- interstitial C in a bcc Mo Σ27 (1 -4 1)/(-11 -4 5) asymmetric GB with 35.4° misorientation, site ranked 28 of 67 by stability with a machine-learned interatomic potential (1 = most stable), 0.79 solute atoms/nm²: r²SCAN minimum C-Mo distance 2.00 Å, Q_Bader of solute C -1.57 e, Voronoi volume of the carbon solute atom 9.3 Å3
- amorphous In-Ga-Zn oxide (In:Ga:Zn = 4:2:3), metal with a share of the trapped electrons at interstitial H (charge -1; with two electrons trapped on metals): HSE06 ΔSCF on r²SCAN geometries (remark: not checked against measurements; a learned potential made the glass; most sites may ionize in a larger cell; some sites include a lasting rearrangement of the glass; most sites are probably less stable than at charge +1) In 3d XPS BE shift variability between sites where the probed atom is In (1 SD, n = 28) 0.32 eV, Zn 2p XPS BE shift variability between sites where the probed atom is Zn (1 SD, n = 5) 0.32 eV
- amorphous InGaZnO4 of low density (5.24 g/cm³), In atom (bonded to 5 O; 3.31 Å from the defect) at an O vacancy holding one H (charge +1; as H on metal; the missing O was bonded to 2 Ga and 1 Zn; nearest metals Ga at 1.9 Å, Zn at 2.7 Å, Ga at 3.1 Å, Zn at 3.2 Å and Ga at 3.3 Å): LAK on r²SCAN geometries (remark: such values missed their lab check, which had only other elements; a learned potential made the glass) quadrupole coupling constant C_Q of ¹¹⁵In 336 MHz
- gas-phase dissociation SiF4(py) → SiF3(py) + F, py: pyridine: ωB97M-V//ωB97X-D3(BJ) (remark: not checked against measurements) D_0 5.67 eV
- SiCl2SiCl3 adsorbed on CoSi(100) exposing both Co and Si atoms: rev-vdW-DF2 (remark: an adsorbate has partly split) d(Si_ads–Co_surf), shortest 2.21 Å, shortest bond from adsorbate Si to surface Si 2.77 Å, d(Cl_ads–Co_surf), shortest 2.42 Å, d(Cl_ads–Si_surf), shortest 2.51 Å, longest Cl-Si bond length in the adsorbate 2.27 Å, Si–Si bond length in the adsorbate 2.92 Å
- Si adatom on the Si-terminated (021) surface of C49 TiSi2, topmost atoms moved to the most favorable positions found, as-cut periodicity retained: RPBE (remark: the same calculation in r2SCAN missed its lab check on pure metals' adatoms; a lower path may exist; uses lower magnetic states in which it wasn't relaxed) diffusion barrier Em perpendicular to [100] 0.98 eV, total activation energy of diffusion (E_form + E_mig), direction perpendicular to [100], stoichiometric crystal at 300 °C 1.33 eV
- bare tungsten(110), bis(tert-butylimido)bis(dimethylamido)molybdenum adsorbed on a full inhibitor layer of pyridine (bound by pyridine → C5H4N* + ½ H2; 4.7 per nm²), 1.48 nm² surface unit cell: transition-state theory on optB88-vdW//r²SCAN+rVV10 (remark: not checked against measurements; with estimated vibrations) log10 of the rate constant for non-dissociative desorption in s⁻¹ at 150 °C 9.5, log10 of the rate constant for non-dissociative desorption in s⁻¹ at 250 °C 11.5, log10 of the rate constant for non-dissociative desorption in s⁻¹ at 350 °C 12.8
- monoclinic (P21/c) Hf0.5Zr0.5O2 with Y on 6.25% of the cation sites, Ga on 6.25% of the cation sites and compensating vacancies on 3.12% of the O sites, stress-free, one quasi-random Hf14Zr14Y2Ga2O62 cell: HSE (remark: not checked against measurements) computed band-gap energy (counting any defect levels) 5.53 eV